Computed values

(001)-oriented monoclinic HfO2 with an aminated surface of 3.8 NH2 bridges and 3.8 OH bridges per nm², reaction O-H* + MoCl5 → O-MoCl4* + HCl, lateral cell area 1.06 nm², under 10 Pa of gas
functional: transition-state theory on optB88-vdW//r²SCAN+rVV10
remark: r2SCAN+rVV10 missed its lab check on sticking probabilities; the adsorbed molecule has a nearly broken bond; the slab has a lower form; with estimated vibrations
Arrhenius activation energy of the reaction from the adsorbed state (250 °C): 0.53 eV
log10 of the rate constant of the reaction from the adsorbed state in s⁻¹ (250 °C): 8.6

disordered RuO2 layer on Ru(0001), with 3.8 OH per nm² (a model of ruthenium's native oxide), bis(cyclopentadienyl)ruthenium adsorbed, 1.57 nm² cell
functional: rev-vdW-DF2//r²SCAN+rVV10
remark: not checked against measurements; its electronic state is in doubt; one patch of a glass that a learned potential made
molecular adsorption energy (negative if bound): -0.90 eV

pristine (100) surface of TiN, reaction Ru(EtCp)(NC4H4) → Ru(EtCp)* + NC4H4* (Ru(EtCp)(NC4H4) = (ethylcyclopentadienyl)(pyrrolyl)ruthenium), slab cell with a surface area of 1.16 nm²
functional: rev-vdW-DF2//r²SCAN+rVV10
remark: r2SCAN+rVV10 missed its lab check on barriers; a higher saddle may lie on the way; a lower, reacted state exists; an approximate top, which may be no true saddle
activation barrier (from the adsorbed state): 1.14 eV

clean Cu(111), reaction [C4H10O3P]* + HfI4 → I* + [C4H10O3P]HfI3* at a full inhibitor layer of butylphosphonic acid (bound by BuPO3H2 → PC4H10O3* + ½ H2; 5.4 per nm²), less one molecule per cell,, lateral cell area 1.48 nm², under 10 Pa of gas
functional: transition-state theory on r²SCAN+rVV10
remark: not checked against measurements; a lower path may exist; from a constrained structure, not a true saddle; the reference layer relaxed to a lower form; the top may be a constrained point on the way into the layer; with estimated vibrations
Arrhenius activation energy of the reaction from the adsorbed state (250 °C): 1.97 eV
log10 of the prefactor of the reaction from the adsorbed state in s⁻¹ (250 °C): 13.1
log10 of the rate constant of the reaction from the adsorbed state in s⁻¹ (250 °C): -5.9
log10 of the reverse rate constant in s⁻¹ (250 °C): -8.4
log10 of the reaction probability per collision (250 °C): -21.0

amorphous SiO2 with a methylated surface, used as a model of SiOCH, having 2.8 Si-CH3 and 1.4 OH per square nanometer, reaction O-H* + Mn(EtCp)2 → O-Mn(EtCp)* + EtCpH (Mn(EtCp)2 = bis(ethylcyclopentadienyl)manganese), slab cell with a surface area of 1.45 nm²
functional: r²SCAN+rVV10
remark: not checked against measurements; one patch of a glass that a learned potential made; the slab may have a lower form
desorption energy of the gaseous product: 0.89 eV

amorphous Al2O3 with 7.2 OH per 100 Å² of surface, reaction C8H17S* + H2 → OctSH + H* at a full inhibitor layer of 1-octanethiol (bound by OctSH + OH* → C8H17S* + H2O; 4.5 per nm²), lateral cell area 1.11 nm², under 10 Pa of gas
functional: transition-state theory on HSE06-D3(BJ)//r²SCAN+rVV10
remark: r2SCAN+rVV10 missed its lab check on layers' densities and losses; one patch of a glass that a learned potential made; the slab has a lower form
Arrhenius activation energy of the reaction from the adsorbed state (250 °C): 1.43 eV
log10 of the rate constant of the reaction from the adsorbed state in s⁻¹ (250 °C): -2.2
log10 of the reverse rate constant in s⁻¹ (250 °C): 6.1
Arrhenius activation energy of desorption of the gaseous product (250 °C): 0.85 eV
log10 of the rate constant of desorption of the gaseous product in s⁻¹ (250 °C): 11.1
log10 of the reaction probability per collision (250 °C): -16.6

bare Rh(111), reaction Hf(NMe2)4 → Hf(NMe2)3* + NMe2* (Hf(NMe2)4 = tetrakis(dimethylamido)hafnium) at a full inhibitor layer of (dimethylamino)trimethylsilane (bound by SiMe3(NMe2) → SiC5H14N* + ½ H2; 2.0 per nm²), 0.99 nm² cell, gas at 10 Pa
functional: transition-state theory on optB88-vdW//r²SCAN+rVV10
remark: not checked against measurements; a surface atom is drawn up, over an unknown barrier; from a constrained structure, not a true saddle; its electronic state is in doubt; r2SCAN+rVV10's magnetism here may be an artefact; the final products' energy is unknown; with estimated vibrations
log10 of the net rate per site in s⁻¹, ignoring competing reactions (150 °C): -39.0
log10 of the net rate per site in s⁻¹, ignoring competing reactions (250 °C): -32.9
log10 of the net rate per site in s⁻¹, ignoring competing reactions (350 °C): -28.6

La2O3(0001) (hexagonal, hydroxylated, 10.0 OH/nm²), bis(ethylcyclopentadienyl)ruthenium adsorbed on a full inhibitor layer of aniline (bound by aniline + OH* → C6H6N* + H2O; 3.3 per nm²), slab cell with a surface area of 1.20 nm²
functional: transition-state theory on ωB97M-V//r²SCAN+rVV10
remark: not checked against measurements; the slab has a lower form; the surface has many forms, and lower ones may exist; with estimated vibrations
Arrhenius activation energy of molecular desorption (250 °C): 0.80 eV
log10 of the rate constant of molecular desorption in s⁻¹ (150 °C): 8.7
log10 of the rate constant of molecular desorption in s⁻¹ (250 °C): 10.5
log10 of the rate constant of molecular desorption in s⁻¹ (350 °C): 11.7